First-principles data

HSE06 run on monoclinic hafnium oxide (P21/c), substitutional Pd on the Hf site, charge -3, spin 1/2, about C1 symmetry, nucleus: O with 3 Hf at 2.05 to 2.17 Å and 1 Pd at 2.12 Å, 2.12 Å from the atom with the most spin finished: smallest-magnitude principal value of the ¹⁷O hyperfine tensor = -28.3 MHz, ¹⁷O HFC principal value Aii (second largest in magnitude) = -28.7 MHz, ¹⁷O principal hyperfine coupling constant (largest in magnitude) = -46.2 MHz, core-polarisation term of the isotropic ¹⁷O HFCC = 3.82 MHz
HSE06 run on α-alumina (R-3c), substitutional Ca on the Al site next to Cu in an interstitial position, charge -1, spin 1/2, about C3 symmetry, nucleus: O with 4 Al at 1.85 to 1.99 Å, 3.45 Å from the atom with the most spin, mean of 3 alike (remark: this charge is never the stable one) finished: smallest-magnitude principal value of the ¹⁷O hyperfine tensor = -5.61 MHz, ¹⁷O HFC principal value Aii (second largest in magnitude) = -5.63 MHz, ¹⁷O principal hyperfine coupling constant (largest in magnitude) = -6.95 MHz, core-polarisation term of the isotropic ¹⁷O HFCC = -0.01 MHz